Simulation summary

ScP3O9 in Cc
functional: DFT (r2SCAN)
refractive indices for light polarised (at θ = 16° from z and φ = 0° from x): 1.610
refractive indices for light polarised (along b): 1.614
refractive indices for light polarised (at θ = 74° from z and φ = 180° from x): 1.632